Within transition-state theory on optB88-vdW//r²SCAN+rVV10, diethylzinc adsorbed on a full inhibitor layer of (dimethylamino)trimethylsilane (bound by SiMe3(NMe2) + H* → SiC3H9* + C2H7N; 2.5 per nm²) on a-HfO2 with a surface OH coverage of 6.7 per nm² (1.19 nm² supercell, gas pressure 10 Pa) (remark: not checked against measurements; one patch of a glass that a learned potential made; with estimated vibrations) is found to have a log10 of the fractional coverage of physisorbed or chemisorbed intact molecules in equilibrium with the gas at 250 °C, not counting reactions of -6.9.
Within transition-state theory on r²SCAN+rVV10, MoF6 adsorbed on a full inhibitor layer of aniline (bound by aniline → C6H6N* + ½ H2; 2.7 per nm²) on bare W(110) (1.48 nm² cell, gas at 10 Pa) (remark: not checked against measurements; with estimated vibrations) is found to have a log10 of the fractional coverage of physisorbed or chemisorbed intact molecules in equilibrium with the gas at 400 °C, not counting reactions of 0.0.
(1,3-cyclohexadiene)(p-cymene)ruthenium adsorbed on a full inhibitor layer of aniline (bound by aniline → C6H6N* + ½ H2; 4.5 per nm²), less one molecule per cell, on clean (100) surface of TiN (1.78 nm² supercell, gas pressure 10 Pa) was studied in transition-state theory on optB88-vdW//r²SCAN+rVV10 (remark: not checked against measurements; its electronic state is in doubt; with estimated vibrations), where its log10 of the fractional coverage of physisorbed or chemisorbed intact molecules in equilibrium with the gas at 250 °C, not counting reactions equals -4.6.
Within transition-state theory on ωB97M-V//r²SCAN+rVV10, bis(ethylcyclopentadienyl)ruthenium adsorbed on a full inhibitor layer of (3-aminopropyl)triethoxysilane (bound by APTES + H* → SiC7H18NO2* + C2H6O; 0.7 per nm²) on methylated amorphous SiO2 with 2.8 Si-CH3/nm² and 1.4 OH/nm² (model of SiOCH) (1.45 nm² supercell, gas pressure 10 Pa) (remark: not checked against measurements; one patch of a glass that a learned potential made; the slab may have a lower form; with estimated vibrations) is found to have a log10 of the fractional coverage of physisorbed or chemisorbed intact molecules in equilibrium with the gas at 250 °C, not counting reactions of -6.1.
Dicarbonyl(cyclopentadienyl)cobalt adsorbed on a full inhibitor layer of acetylacetone (enol) (bound by Hacac → C5H7O2* + ½ H2; 2.7 per nm²), less one molecule per cell, on clean Cu(111) (1.48 nm² supercell, gas pressure 10 Pa) was studied in transition-state theory on r²SCAN+rVV10 (remark: not checked against measurements; the inhibitors move aside, over an unknown barrier; with estimated vibrations), where its log10 of the fractional coverage of physisorbed or chemisorbed intact molecules in equilibrium with the gas at 250 °C, not counting reactions equals -1.6.
Within transition-state theory on rev-vdW-DF2//r²SCAN+rVV10, tricarbonyl(trimethylenemethane)ruthenium adsorbed on H-terminated Ru(0001) with one H atom in every fcc hollow (1.01 nm² supercell, gas pressure 10 Pa) (remark: not checked against measurements; another reaction may be faster) is found to have a log10 of the fractional coverage of physisorbed or chemisorbed intact molecules in equilibrium with the gas at 250 °C, not counting reactions of -9.7.